Calculated properties

orthorhombic ordered TaAs0.5P0.5(010) (space group No. 44), 5.1 Å thick by DFT-PBEsol → DOS near E_F (about ±0.2 eV) 0.823 states/eV per atom
tetragonal Al2 Cu1 Ni1(110) (space group No. 123), 8.2 Å thick by DFT (LDA) (remark: doubtful) → DOS near E_F (about ±0.2 eV) 0.355 states/eV per atom
hcp lutetium(0001), 8.0 Å thick by DFT-PBEsol → DOS near E_F (about ±0.2 eV) 2.125 states/eV per atom
θ-tantalum nitride(11-20), 4.4 Å thick by DFT-PBE → DOS near E_F (about ±0.2 eV) 1.005 states/eV per atom
PtNi3, (111) film, about 8 Å thick by DFT-PBE → DOS near E_F (about ±0.2 eV) 1.666 states/eV per atom, spin polarization ratio near the Fermi energy -76.23 %, maximum local spin moment 0.813 Bohr magnetons
VO2 (vanadium dioxide), (100)-oriented film, thickness ~11 Å, Se replacing the outermost O atoms by DFT-r2SCAN → DOS near E_F (about ±0.2 eV) 0.361 states/eV per atom, spin polarization ratio near the Fermi energy 86.73 %, maximum local spin moment 1.406 Bohr magnetons
tetragonal Cu1 Hf1 Zr1 (space group No. 107) by DFT-PBEsol → DOS near E_F (about ±0.2 eV) 0.536 states/eV per atom, mean magnitude of the group velocity on the Fermi surface 4.077 10⁵ m/s, Voigt–Reuss–Hill shear modulus 55.00 GPa, isotropic Young's modulus in the Voigt–Reuss–Hill (VRH) scheme 143.8 GPa, elastic constant C11 202.1 GPa, elastic constant C12 72.53 GPa
rhombohedral Bi (space group R-3m) by DFT-PBEsol (remark: doubtful) → DOS near E_F (about ±0.2 eV) 0.050 states/eV per atom
orthorhombic B4 Fe2 Mo1 (space group No. 71) by DFT-PBE → DOS near E_F (about ±0.2 eV) 0.537 states/eV per atom, spin polarization ratio near the Fermi energy -63.71 %, maximum local spin moment 0.774 Bohr magnetons
L12 Fe3Ni (space group Pm-3m) by DFT-PBEsol → DOS near E_F (about ±0.2 eV) 1.257 states/eV per atom, spin polarization ratio near the Fermi energy -50.20 %, maximum local spin moment 2.548 Bohr magnetons
CaF2-type nickel disilicide(111), 15.7 Å thick by LDA (VWN) → DOS near E_F (about ±0.2 eV) 0.333 states/eV per atom
2H-tantalum disulfide (space group No. 194), isolated sheet, number of layers: 1 by DFT-PBE → DOS near E_F (about ±0.2 eV) 0.732 states/eV per atom
hcp Ag (space group P63/mmc), (11-20) surface, 8.6 Å film by SCC-DFTB (tight binding) → DOS near E_F (about ±0.2 eV) 0.262 states/eV per atom
C40 TaSi2 (space group P6422), (0001) surface, 8.7 Å film by DFT (LDA) → DOS near E_F (about ±0.2 eV) 0.740 states/eV per atom
3R-NbSe2 (space group R3m), sheet, 4 layers by DFT-PBE → DOS near E_F (about ±0.2 eV) 0.871 states/eV per atom
trigonal HfTe2 (hafnium ditelluride) (space group No. 164), isolated sheet, 3-layer by DFT-PBEsol → DOS near E_F (about ±0.2 eV) 0.276 states/eV per atom
orthorhombic NiSi (nickel monosilicide) (space group No. 59), (001) surface plane, 18.7 Å thick by DFT-PBE → DOS near E_F (about ±0.2 eV) 0.353 states/eV per atom
orthorhombic Al1 As3 Sc2(001) (space group No. 71), 17.2 Å thick by DFT-PBEsol → DOS near E_F (about ±0.2 eV) 0.187 states/eV per atom
rock salt hafnium nitride(001) (space group No. 225), 6.8 Å thick by AM05 → DOS near E_F (about ±0.2 eV) 0.251 states/eV per atom
trigonal Al3 Cu2(0001) (space group No. 164), 5.0 Å thick by PW91 (remark: doubtful) → DOS near E_F (about ±0.2 eV) 0.407 states/eV per atom
orthorhombic ThGe2 (thorium digermanide) (space group No. 63), (001) surface plane, 9.9 Å thick by DFT-PBEsol (remark: doubtful) → DOS near E_F (about ±0.2 eV) 0.577 states/eV per atom
trigonal Al1 N2 Ti1(11-20) (space group No. 156), 7.9 Å thick by DFT (LDA) → DOS near E_F (about ±0.2 eV) 0.418 states/eV per atom
AuS (gold monosulfide), (10-10)-oriented film, thickness ~10 Å, Te replacing the outermost S atoms by revPBE → DOS near E_F (about ±0.2 eV) 0.888 states/eV per atom
cubic lanthanum dihydride(110), 9.9 Å thick by DFT-PBEsol → DOS near E_F (about ±0.2 eV) 0.327 states/eV per atom